According to PBE, a neutral vacant tungsten site (site 2 of 2) in tungsten mononitride (P6_3/mmc, hexagonal) (W-rich case, periodic cell with 32 atoms) (remark: doubtful: it includes the strain energy of another functional's geometry) has a formation energy E_f of -1.86 eV.

At the optB86b-vdW level, ScTiAl2O6 (R3, rhombohedral) (remark: doubtful) shows a near-Fermi-level density of states (DOS, window half-width ≈ 0.4 eV) of 0.352 states/eV per atom and a spin polarisation of the electronic states near the Fermi level of 96.79 %.